AgSc(SeO4)2 [C2/m] / r2SCAN / bulk modulus K: 38 GPa
Ag1 Rh1 Ti4 [P4/mmm, tetragonal] / r2SCAN / bulk modulus K: 142 GPa
Cu1 Sn2 [Fm-3m, cubic] / r2SCAN / bulk modulus K: 72 GPa
Mg8 N6 Zn1 [P6_3/mcm, hexagonal] / r2SCAN / bulk modulus K: 121 GPa
Al2 As4 Ba2 Sr1 [C2/m, monoclinic] / r2SCAN+rVV10 / bulk modulus K: 43 GPa
rorisite (CaClF) [P4/nmm] / r2SCAN / bulk modulus K: 56 GPa
Al1 Hf5 In2 [I4/mmm, tetragonal] / r2SCAN / bulk modulus K: 108 GPa
Co1 Ni1 P2 [Pmc2_1, orthorhombic] / r2SCAN / bulk modulus K: 169 GPa